Calculated properties

LaAu3Al3 in Pmmn, (010) surface, 10.6 Å film; HSE12; theoretical band-gap energy: 0.00 eV
MnCrIr6 in P-6m2; PBEsol+SOC; theoretical band-gap energy: 0.00 eV
BeZnSnGeP4 in I-4; TASK; theoretical band-gap energy: 1.44 eV
Co4PtNi in Pmm2, (110) surface, 8.2 Å film; DFT-LDA; theoretical band-gap energy: 0.00 eV
orthorhombic antimony thiophosphate in No. 20, (110) surface, 5.4 Å film; HISS+SOC; theoretical band-gap energy: 3.61 eV
tetragonal HfZrPtAu in No. 99; r²SCAN+SOC; theoretical band-gap energy: 0.00 eV
tetragonal Ti<sub>4</sub>TaN<sub>4</sub> in No. 87; r2SCAN meta-GGA; theoretical band-gap energy: 0.00 eV
ScZrSi in P4/nmm, (100) surface, 16.0 Å film; r2SCAN meta-GGA; theoretical band-gap energy: 0.00 eV
rhombohedral ScSiSe<sub>3</sub> in No. 148, two-dimensional (2D) nanosheet, 4 layers; HSE06+D3(BJ); theoretical band-gap energy: 2.06 eV
Rb2Li4Ac2Bi3Sb in Cm; DFT (PBEsol); theoretical band-gap energy: 0.72 eV
rhombohedral NbNi<sub>3</sub> in No. 166; HSE12; theoretical band-gap energy: 0.00 eV
orthorhombic cobalt chromate in No. 63, (110) surface, 13.4 Å film; DFT (PBEsol); theoretical band-gap energy: 0.00 eV
trigonal AuSnAs in No. 156, (11-20) surface, 3.9 Å film; optB88-vdW; theoretical band-gap energy: 0.00 eV
tetragonal MgRh<sub>2</sub>Al in No. 123; HSE06 hybrid DFT; theoretical band-gap energy: 0.00 eV
Pd<sub>4</sub>Au<sub>4</sub>Ag, (100) thin film, about 8 Å thick (on the ordered crystal's own axes); DFT (PBEsol); theoretical band-gap energy: 0.00 eV
orthorhombic LuZn<sub>2</sub> in No. 74, (110) surface, 5.5 Å film; HSE06 hybrid DFT; theoretical band-gap energy: 0.00 eV